Simulation summary

DFT-HSE06 gives V$_3$In (space group No. 65) a lowest optical phonon at the zone centre (negative if imaginary) of 56.11 cm⁻¹.